Calculated properties

| formula | space group | system | theory | remark | defect formation energy [eV] |
|---|---|---|---|---|---|
| La<sub>9</sub>ScSn<sub>2</sub> | P4/mmm, no. 123 | neutral tin monovacancy, 24-atom simulation cell, with respect to the elemental phases | PET-OMat-S (machine-learned potential) | - | 3.21 |
| In<sub>3</sub>Ga<sub>2</sub>As<sub>2</sub>Sb<sub>3</sub> | Imm2, no. 44 | neutral arsenic monovacancy (next to 4 Ga), 30-atom simulation cell, with respect to the elemental phases | HSE | doubtful: it includes the strain energy of another functional's geometry | 2.85 |
| Fe<sub>4</sub>CoGe<sub>2</sub> | R-3m, no. 166 | neutral germanium antisite on the iron site (next to 1 Co, 9 Fe and 4 Ge), 28-atom simulation cell, with respect to the elemental phases | r²SCAN+rVV10 | doubtful: it includes the strain energy of another functional's geometry | 0.97 |
| Ga6AsSb5 | R3 | neutral Ga vacancy (site 2 of 4), 24-atom cell, from the pure elements | r²SCAN | doubtful | 2.26 |
| NbMo3S3Se5 | Cm | neutral S vacancy (next to 3 Mo), 24-atom cell, from the pure elements | r²SCAN | doubtful: it includes the strain energy of another functional's geometry | 3.37 |
| BaCaZnSe<sub>3</sub> | Cmcm, no. 63 | neutral selenium monovacancy (6-fold site), 36-atom simulation cell, with respect to the elemental phases | HSE | doubtful: it includes the strain energy of another functional's geometry | 3.88 |
| SrPt<sub>3</sub> | R-3m, no. 166 | neutral interstitial oxygen, supercell of 36 atoms, under strontium-rich conditions | r²SCAN | - | -0.59 |
| Y<sub>3</sub>TiGa<sub>12</sub> | P4/mmm, no. 123 | neutral interstitial nitrogen, 32-atom simulation cell, with respect to the elemental phases | MS0 | doubtful: it includes the strain energy of another functional's geometry | 0.73 |
| InMnVF<sub>6</sub> | P312, no. 149 | neutral interstitial oxygen, 27-atom simulation cell, with respect to the elemental phases | r²SCAN | doubtful: the reference from which the result counts may be unsound | -2.11 |
| Ru<sub>5</sub>Rh<sub>7</sub> | P2/m, no. 10 | neutral rhodium monovacancy (next to 10 Rh and 2 Ru), supercell of 24 atoms, under ruthenium-rich conditions | GGA-PBEsol | - | 2.34 |
| GaB<sub>2</sub>P<sub>3</sub> | P3m1, no. 156 | neutral phosphorus monovacancy (site 6 of 6), 48-atom simulation cell, with respect to the elemental phases | DFT-LDA | doubtful: it includes the strain energy of another functional's geometry | 4.63 |
| Nb<sub>14</sub>PtSn | Cmmm, no. 65 | neutral tin antisite on the niobium site (site 5 of 6), 32-atom simulation cell, with respect to the elemental phases | DFT-LDA | doubtful: it includes the strain energy of another functional's geometry | -0.33 |
| VMo<sub>2</sub>NbS<sub>8</sub> | Cm, no. 8 | neutral molybdenum monovacancy (site 2 of 2), 24-atom simulation cell, with respect to the elemental phases | HSE06+D3(BJ) | doubtful: it includes the strain energy of another functional's geometry | 5.21 |
| SnSi<sub>4</sub> | Cm, no. 8 | neutral native silicon interstitial, supercell of 30 atoms, under tin-rich conditions | GGA-PBEsol | - | 2.35 |
| Ti<sub>4</sub>TaV<sub>3</sub>C<sub>4</sub> | R3m, no. 160 | neutral carbon monovacancy (next to 3 Ti and 3 V), 24-atom simulation cell, with respect to the elemental phases | GGA-PBEsol | - | 2.53 |
| Rb<sub>2</sub>NaMnH<sub>6</sub> | P-3m1, no. 164 | neutral manganese monovacancy, 60-atom simulation cell, with respect to the elemental phases | PET-OMat-S+D3(BJ) (machine-learned potential) | - | 1.79 |
| NpGe<sub>3</sub> | P4/mmm, no. 123 | neutral neptunium monovacancy, supercell of 32 atoms, under germanium-rich conditions | HSE | doubtful: it includes the strain energy of another functional's geometry | 2.61 |
| CsLiCu<sub>2</sub>Br<sub>4</sub> | I222, no. 23 | neutral native cesium interstitial, 32-atom simulation cell, with respect to the elemental phases | BLYP | doubtful: it includes the strain energy of another functional's geometry | 0.50 |
| In4AlPSb4 | R3m | neutral P-on-In antisite (site 2 of 4), 30-atom cell, from the pure elements | HSE | doubtful: it includes the strain energy of another functional's geometry | 2.69 |
| SrPtCuAl₅ | Imm2 | Alᵢ⁰, 32-atom cell, from the pure elements | HSE | doubtful: it includes the strain energy of another functional's geometry | 2.04 |
| PtNb<sub>2</sub>S<sub>4</sub>Se<sub>2</sub> | C2/m, no. 12 | neutral niobium monovacancy, 27-atom simulation cell, with respect to the elemental phases | rVV10 | - | 5.84 |
| Ca<sub>4</sub>Al<sub>3</sub>Si | Pmm2, no. 25 | neutral native aluminum interstitial, 32-atom simulation cell, with respect to the elemental phases | r²SCAN | - | 0.60 |
| Ga3Al3PAs5 | Pmm2 | neutral Ga-on-As antisite (next to 4 Al), 24-atom cell, from the pure elements | GGA-PBEsol | - | 2.81 |
| pyrite-type PtP2 | Pa-3 | neutral P vacancy, 24-atom cell, P-rich | DFT-LDA | doubtful: it includes the strain energy of another functional's geometry | 4.12 |
| LaTiGe<sub>3</sub> | P6<sub>3</sub>/mmc, no. 194 | neutral germanium monovacancy, 30-atom simulation cell, with respect to the elemental phases | SevenNet-0 (machine-learned potential) | - | 1.07 |
| CaSc<sub>2</sub>SiN<sub>4</sub> | Cmcm, no. 63 | neutral calcium monovacancy, 48-atom simulation cell, with respect to the elemental phases | GGA-PBEsol | - | 5.79 |
| Sc<sub>2</sub>Zn<sub>3</sub>Si | Fmmm, no. 69 | neutral zinc monovacancy (site 1 of 2), 36-atom simulation cell, with respect to the elemental phases | vdW-DF2 | doubtful: it includes the strain energy of another functional's geometry | 0.44 |
| RbTlClBr | P4/mmm, no. 123 | neutral native rubidium interstitial, 32-atom simulation cell, with respect to the elemental phases | vdW-DF | doubtful: it includes the strain energy of another functional's geometry | 1.19 |
| BaMgAsH | P4/nmm | neutral H vacancy, 32-atom cell, from the pure elements | HSE | doubtful: it includes the strain energy of another functional's geometry | 1.17 |
| TiNb<sub>3</sub>CN<sub>3</sub> | Pm-3m, no. 221 | neutral niobium antisite on the titanium site, 32-atom simulation cell, with respect to the elemental phases | GGA-PBEsol | - | 1.34 |
| YLuNb2O8 | P2 | neutral Nb vacancy (site 2 of 2), 24-atom cell, from the pure elements | GGA-PBEsol | - | 17.11 |
| Na<sub>3</sub>InCl<sub>6</sub> | P-31c, no. 163 | neutral sodium monovacancy (site 2 of 2), 40-atom simulation cell, with respect to the elemental phases | HSE | doubtful: it includes the strain energy of another functional's geometry | 5.85 |